formula; space group; system; functional; average outward breathing displacement of the defect's nearest neighbours [Å]; largest displacement of a host atom [Å]
Zr2Sn3S3Se7; P1, No. 1; neutral tin vacancy defect (Vac_Sn) (site 1 of 3), supercell size: 30 atoms; r2SCAN+D3(BJ); 0.107; 0.748